Computed values

With LDA, we obtain for NaSc2NbO6 in P4mm (remark: doubtful) an electron effective mass of 0.39 m_e. Calculations on Ge3HfO9Ti2 in P4/mmm with PBE yield an electron effective mass of 0.28 m_e. With PW91, we obtain for Cd3ZnSe4 in P3m1 (+4.5% uniaxial strain along [11-20], other dimensions held) an electron effective mass of 0.07 m_e. With mBJ, we obtain for Ag3VO4 (silver vanadium oxide) in P-1 (biaxial ε_∥ = +3%, (001) plane) (remark: doubtful) an electron effective mass of 1.74 m_e.